First-principles data

Within SevenNet-l3i5 (machine-learned potential), Zr3TiBi4 in P3m1 is found to have a heat of formation of -0.3 eV/atom.
Within r2SCAN, calcium rhodium fluoride (CaRhF₆) in R3̄, rhombohedral is found to have a heat of formation of -2.7 eV/atom.
Within vdW-DF-cx, ordered ZrS₀.₈Se₁.₂ in P3m1, trigonal (remark: doubtful: it includes the strain energy of another functional's geometry) is found to have a heat of formation of -1.6 eV/atom.
Within rMS-RPBEl, intermetallic CoIrAl₂Cu₂ in C2/m, monoclinic (remark: doubtful: it includes the strain energy of another functional's geometry) is found to have a heat of formation of -0.3 eV/atom.
hafnium titanium germanide (Hf₂Ti₂Ge₃) in C2/m, monoclinic was studied in SOGGA, where its heat of formation equals -0.6 eV/atom.
Within vdW-DF2, BiLu₄P₃ in Pm3̄m, cubic is found to have a heat of formation of -1.2 eV/atom.
Within vdW-DF3-opt1, titanium palladium silicide (TiPdSi) in Pnma, orthorhombic is found to have a heat of formation of -0.9 eV/atom.
Within r2SCAN, intermetallic TiPd₆Bi in P4/mmm, tetragonal is found to have a heat of formation of -0.4 eV/atom.
Within HSE06, intermetallic VPd₆Au₂ in C2/m, monoclinic (remark: doubtful) is found to have a heat of formation of -0.3 eV/atom.
Within HSE06, intermetallic BaNi₂Ga in P6₃/mmc, hexagonal is found to have a heat of formation of -0.3 eV/atom.
CNNbTa in Cm, monoclinic was studied in PBEsol, where its heat of formation equals -0.9 eV/atom.
barium iridium aluminum oxide (BaIrAlO₆) in P3̄1c, trigonal was studied in SevenNet-l3i5 (machine-learned potential), where its heat of formation equals -1.8 eV/atom.